First-principles data

With DFT-r2SCAN, we obtain for the (100) surface plane of Li3SbO4 (lithium orthoantimonate) (I4/mmm) (8.3 Å slab) a surface energy per unit area of 0.7 J m-2.